Calculated properties

Task: estimate the a collision-limit estimate on PBE0-D3(BJ) with Lindemann falloff result for the gas-phase reaction AlCl3 → AlCl2 + Cl (remark: not checked against measurements).
Answer: log10(k_max / s⁻¹) at 300 °C in 100 Pa N2, with k_max an upper bound on the rate constant -28.7